Simulation summary

| compound | symmetry | method | result |
|---|---|---|---|
| Ba5Mg4Zn4 | I4/m, No. 87 | r²SCAN | interband ε2 (0.5 eV) 77; interband ε2 (0.75 eV) 51; interband ε2 (1 eV) 37; interband ε2 (1.25 eV) 25; interband ε2 (1.5 eV) 20; interband ε2 (2 eV) 12 |
| InGeAsS | P3m1 | r²SCAN+rVV10 | electrons per atom (filled shells, In 5s) 1.0; band centre from the valence band top (filled shells, In 5s) -6.56 eV; electrons per atom (filled shells, In 5p) 1.6; electrons per atom (filled shells, Ge 4s) 1.3; band centre from the valence band top (filled shells, Ge 4s) -9.12 eV; electrons per atom (filled shells, Ge 4p) 2.6 |